DFT results

When Sc2MgHf (space group P-6m2) is calculated with a learned potential, on slabs that it relaxed and DFT didn't, the weighted surface energy ⟨γ⟩ from the Wulff construction (slabs optimised with an ML potential, not with DFT) is 1.33 J m⁻², the fractional contribution of the dominant facet family to the Wulff surface area, using MLFF-relaxed rather than DFT-relaxed slabs is 23 %, the flatness of the Wulff polyhedron based on surface slabs relaxed only with a machine-learned force field is 1.16, the elongation of the equilibrium crystal shape from slabs relaxed with a machine-learned potential rather than DFT is 1 and the sphericity Ψ of the Wulff construction from slabs optimized with a machine-learned interatomic potential and not with DFT is 0.96.